{"compound": "monolayer MoS2, after replacing 0.7 S per nm² by 2 O each", "system": "reaction S(surface) + 2 H2O(g) → 2 O(surface) + H2S(g) + H2(g), 1.40 nm² cell", "method": "r²SCAN+rVV10", "remark": "not checked against measurements", "mean energy change of the reaction on going from zero to this coverage [eV]": 3.04}
{"compound": "reaction Al(N(CH3)2)(CH3)* → Al(N(CH3)2)* + CH3* on Mo(110)", "method": "RPBE//rev-vdW-DF2", "remark": "this method puts whole depositions too far uphill", "energy of reaction with all species adsorbed separately [eV]": 0.14}